Simulation summary

r2SCAN run on indium bismuth oxide In2BiO5 in C2/c finished: DOS near EF (about ±0.4 eV) = 0.256 states/eV per atom
vdW-DF-cx run on Zn4Sn3SeTe6 in C2/m finished: DOS near EF (about ±0.4 eV) = 0.218 states/eV per atom